Calculated properties

Calculations on Mg diffusion along the coincidence interface of Cu(111) with bcc Ta(110) (near-coincidence match 14:10, rotated through 10.2°, Ta layer strained in plane by 3.1% and -2.7%) with RPBE (remark: the same calculation in r2SCAN missed its lab check; an idealized interface) yield an Em(Mg_Cu–V_Cu) along [-101] of 1.04 eV and an Em(Mg_Cu–V_Cu) along [1-21] of 1.04 eV.
Calculations on Cu at the Ti position in anatase (TiO2) (total magnetization (μB): 3 for q = 0, 2 for q = -1) with hybrid DFT (HSE06) (remark: the same atoms are lower as another defect; the host also self-traps holes; such energies were too low in their lab check) yield a vertical photoionisation energy for hole release from charge state 0 of 1.91 eV.
With r2SCAN with a full core hole, we obtain for an O atom (neighbours Zn at 1.91 Å (which has 2 O), Zn at 2.00 Å (4 O), Zn at 2.09 Å (4 O), In at 2.24 Å (6 O); 2.84 Å from the defect) at an O vacancy (charge 0; the missing O was bonded to 1 In and 3 Zn; nearest metals Zn at 1.3 Å, Zn at 1.5 Å, Zn at 2.1 Å, In at 2.6 Å and In at 3.4 Å) in amorphous InZnO_x (In/Zn = 1/5) (1 eV broadening, energies calibrated against the measured ZnO peak) (remark: not checked against measurements; a learned potential made the glass; includes a lasting rearrangement of the glass) a cross section at the 1st of 4 maxima in the O K-edge NEXAFS spectrum of 1.19 Mb, a peak absorption cross section at the oxygen K edge (2nd peak out of 4) of 0.83 Mb, an O K-edge XANES intensity at the top of peak 3 of 4 (as a cross section) of 0.50 Mb and an O K-edge NEXAFS peak height (absolute cross section, 4th of 4 peaks) of 0.41 Mb.
With hybrid DFT (HSE06), we obtain for Cd at the Ga position in cubic GaAl3P4 in #215 (ordered alloy) (remark: this charge state isn't settled) a shortest Cd–P bond length, q = +1 of 2.49 Å, an off-center displacement of Cd (charge state +1) of 0.07 Å, a shortest Cd–P bond length, q = 0 of 2.49 Å, an off-center displacement of Cd (charge state 0) of 0.06 Å, a shortest Cd–P bond length, q = -1 of 2.51 Å and an off-center displacement of Cd (charge state -1) of 0.01 Å.